Calculated properties

HfS2O6 (P-3m1) was studied in LDA, where its electron effective mass equals 0.84 m₀. Within r²SCAN, HgCu2GeS4 (#40) is found to have a density of 5.405 g/cm3, a mean distance to the closest neighbouring atom of 2.300 Å, an a-axis lattice constant of 7.909 Å, a unit-cell parameter b of 7.613 Å and a c of 10.79 Å. Experimentally, HgCu2GeS4 (tetragonal, low-temperature modification, I-42m) has a density of 5.5339 g/cm³ (X-ray density).